Calculated properties

formula	symmetry	case	method	computed surface gap [eV]
C₁₂H₈MnN₄S₂(010) slab	C2/c, #15	4 H (out of MnH₄S₂) termination above 2 C, 2 C, 2 C, 2 C, 2 H, C₂N₂, 2 H, MnS₂ (out of MnH₄S₂) and 2 C	r2SCAN+rVV10	0.68